Calculated properties

Within HSE06 hybrid DFT, Au substituting for Hg in CsLiHgTe2 in I-4m2 (1 in 5) is found to have a calculated largest spacing between adjacent energy levels near the Fermi level of 1.422 eV and a calculated highest occupied to lowest unoccupied eigenvalue gap of 0.000 eV.
monoclinic NiAgCu<sub>2</sub>Al<sub>6</sub> in No. 8 was studied in PET-OMat-S (machine-learned potential), where its enthalpy of formation equals -0.25 eV per atom.